| crystal | symmetry | case | method | remark | result |
|---|---|---|---|---|---|
| Sr9Cu2Zn4O14 | C2/m | Al on Zn's site, site 4i at 0.39 0 0.8 | HSE06 | - | E(+/-) - E_VBM 3.37 eV; E_CBM - E(+/-) 0.27 eV |
| orthorhombic SrBi₂Ta₂O₉ (010) surface | No. 41 | terminated by half a layer of O, with Bi beneath, from the bulk band edges | r2SCAN | - | ionization potential 6.13 eV |
| orthorhombic Li₄GeO₄ | No. 63 | point defect V_Ge | r2SCAN with HSE06 band edges | further charges may be stable | unpaired electron number in the q = +3 state 1; unpaired electron number in the q = +2 state 0.00; unpaired electron number in the q = +1 state 1; unpaired electron number in the q = 0 state 0.00; unpaired electron number in the q = -1 state 1; unpaired electron number in the q = -3 state 1 |
| wurtzite ZnO | - | Al_Zn-V_O pair | PBE0 | - | E(3+/+) - E_VBM 2.00 eV |
| tetragonal Ag₄SiO₄ | No. 86 | point defect N_O | HSE06 | further charges may be stable | E(0/-) - E_VBM 1.19 eV; E_CBM - E(0/-) 0.66 eV |
| half-Heusler YPdSb | F-43m | (111) surface, ending in Sb over Pd, from the bulk band edges | HSE06 | - | CBM depth below vacuum 4.60 eV |
| wurtsalt ZnZrN₂ | No. 156 | point defect Al_Zn, in equilibrium with the phases into which the crystal would decompose | r2SCAN with HSE06 band edges | - | E_f(q = +1, EF = E_VBM) -1.03 eV; E_f(q = 0, EF = E_VBM) 2.16 eV |
| monoclinic Cd₂OS (010) surface | No. 8 | Cd₂OS-terminated, with Cd₂OS beneath, from the bulk band edges | HSE06 | - | CBM depth below vacuum 5.19 eV |
| PtS | P42/mmc | Pr on Pt's site, in the growth that favours it most | r2SCAN with HSE06 band edges | further charges may be stable | formation energy with the Fermi level at midgap 1.50 eV |
| monoclinic Sr₂RhIr | No. 8 | - | r2SCAN+rVV10 | - | E_exf per unit area 36.4 meV/Å^2; energy per atom required to isolate a layer from the bulk 146 meV/atom; Fermi-level DOS of the isolated layer 0.77 per eV per atom; monolayer work function 2.72 eV; single-layer total magnetization 1.42 μB per formula unit |
| PrOsPO | P4/nmm | - | r2SCAN | - | E_form -1.99 eV per atom |
| zincblende GaSb | - | interstitial H diffusion, q = -1 | RPA+ on HSE06's orbitals | - | 3D migration barrier 0.97 eV |
| Hf2MoO6 | P-1 | (010) surface, ending in Hf over O | r2SCAN+U | - | surface energy 1.23 J m-2 |
| K2SeBr6 | P4/mnc | (201) surface, ending in half a plane of Br over half a plane of Br, half a plane of K2Br2, half a plane of Br, Se, half a plane of Br and K2Br2 | r2SCAN+rVV10 | - | surface energy 0.18 J m-2 |
| monoclinic LaPO₄ (010) surface | No. 14 | O-terminated, with O and LaPO beneath, from the bulk band edges | HSE06 | - | CBM depth below vacuum 0.65 eV |
| orthorhombic SrYCuSe₂S (011) surface | No. 63 | Cu-terminated, with Se beneath, from the bulk band edges | HSE06 | - | CBM depth below vacuum 4.01 eV |
| tetragonal KAgO | No. 139 | point defect N_O | r2SCAN with HSE06 band edges | - | unpaired electron number in the q = 0 state 1; unpaired electron number in the q = -1 state 0.00 |
| HfRh₀.₂₃₃Co₀.₇₆₇ | No. 221 | disordered solid solution | r2SCAN | - | E_form -0.52 eV per atom |
| SrGa2O4 | P21/c | interstitial O | r2SCAN with HSE06 band edges | - | unpaired electron number in the q = +1 state 1; unpaired electron number in the q = 0 state 0.00; unpaired electron number in the q = -1 state 1; unpaired electron number in the q = -2 state 0.00 |
| tetragonal YTi₂Al₄ (100) surface | No. 139 | terminated by 2 Al, with YTi₂ beneath | r2SCAN | - | local moment on the titanium atoms nearest the surface 0.71 μB |
| Sn₀.₉₂₉Hf₀.₀₇₁O₂ | No. 136 | disordered solid solution | HSE06 | - | calculated Eg^SOC 3.07 eV; calculated Eg bowing factor -0.32 eV |
| Ni₁.₈₃₃Zn₁.₁₆₇V₂O₈ | No. 64 | disordered solid solution | HSE06 | - | calculated energy band gap 4.08 eV |
| monoclinic TiGe₂O₆ | No. 15 | point defect Cl_O, site 8f at 0.13 0.48 0.94 | HSE06 | further charges may be stable | E(+/0) - E_VBM 4.11 eV; E_CBM - E(+/0) 1.01 eV; E(0/-) - E_VBM 4.38 eV; E_CBM - E(0/-) 0.74 eV |
| Th2AlH4 | I4/mcm | (101) surface, ending in H over Th | r2SCAN | - | perpendicular relaxation of the outermost hydrogen atoms away from the slab's central plane 0.11 angstrom |